Calculated properties

DFT-PBEsol predicts that Nb$_{2}$ZrPb$_{3}$O$_{9}$ (space group P4/mmm, tetragonal) has an average volume per atom of 13.5 A^3/atom.
DFT-PBE predicts that Nb2CoAl (space group F-43m) has an average volume per atom of 15.6 A^3/atom.
rigid-ion Morse (force field) predicts that ZnMg$_{3}$O$_{4}$ (space group Imma, orthorhombic) has an average volume per atom of 9.4 A^3/atom.
RPBE predicts that FeRu (space group P4/mmm) (remark: doubtful) has an average volume per atom of 12.4 A^3/atom.